Formula	Space group	Case	Method	Remark	Result
TiAgF6	P-1	neutral Ag interstitial, 32-atom cell	SOGGA	doubtful: the moment doesn't fit the electron count, so bands are partly filled on this k-mesh	total magnetic moment per cell 0.617 Bohr magnetons; maximum local spin moment 0.377 Bohr magnetons
Ag2 Co3 Cu2	I4mm	(100) surface plane, slab thickness = 6.6 Å	HISS	-	DOS near EF (about ±0.2 eV) 0.236 states/eV per atom; spin polarisation near the Fermi level -12.95 %; maximum local spin moment 2.007 Bohr magnetons
Bi1 In1 O3	R3c	-	HISS+SOC	-	theoretical band gap 4.6 eV
Ag3 Au3 Hf4 Pd2	I4mm	-	MACE-MPA-0 (machine-learned potential)	-	polycrystalline shear modulus in the Voigt-Reuss-Hill approximation 35.11 GPa; modulus of elasticity (Hill average) 97.85 GPa; ω_max(Γ) of the simulation cell 169.0 cm^-1; energy of mixing ΔE_mix (reference states: Hf2PdAu3 and Hf2PdAg3, both in space group P4mm) -1.680 meV atom⁻¹; Poisson's ratio (Voigt–Reuss–Hill average) 0.394; polycrystalline longitudinal elastic wave velocity vl 3.786 km s⁻¹
Al2 Co2 Ir1 Pt1 Ti2	P-4m2	-	N12	-	net magnetic moment μ 0.3 μB/atom
Ba1 Mo6 Te6	P-6	neutral Mo vacancy (V(Mo)) (site 1 of 2), relative to the pure elements, supercell of 26 atoms	optB88-vdW	doubtful: it includes the strain energy of another functional's geometry	ΔEf 1.9 eV
SrCu2As2	P4/nmm	(100) surface, 8.5 Å film	HSE06	-	DOS near EF (about ±0.2 eV) 0.395 states/eV per atom
Al12 Ni1 Ru1	Amm2	neutral Al vacancy (V(Al)) (next to 9 Al, 1 Ni and 1 Ru), 28-atom host supercell	PBEsol	doubtful: a label or description may not fit the structure that was computed	DOS near EF (about ±0.4 eV) 0.363 states/eV per atom
Au1 Mo1 V2	P4/mmm	(110) surface plane, slab thickness = 11.0 Å	HSE06	-	theoretical band gap 0.0 eV
Ga1 Ni2 Sb1 Zr2	I-42d	(110) surface plane, slab thickness = 6.3 Å	r2SCAN	-	E_surf 2.0 J m⁻²
post-perovskite CaIrO3	-	-	PBEsol	-	DOS near EF (about ±0.4 eV) 0.520 states/eV per atom
Ga1 Sb1 Sr1	Pnma	(110) surface plane, slab thickness = 8.3 Å	r2SCAN	-	DOS near EF (about ±0.2 eV) 0.178 states/eV per atom
MgNiO3	Pnma	(001) surface, 4.9 Å film	PBEsol	-	electron affinity (EA) 5.7 eV
Ti4CuSi4	C2/m	neutral Ti vacancy (7-fold site), 27-atom cell, from the pure elements	HSE06	doubtful: it includes the strain energy of another functional's geometry	ΔEf 3.9 eV
Ta2Si	I4/mcm	Ru substituting for Ta, 1 in 16	r2SCAN	-	DOS near EF (about ±0.4 eV) 0.547 states/eV per atom
RhPO5	C2/c	-	r²SCAN+D3(BJ)	-	DOS near EF (about ±0.4 eV) 0.378 states/eV per atom; spin polarisation near the Fermi level -27.88 %; maximum local spin moment 0.558 Bohr magnetons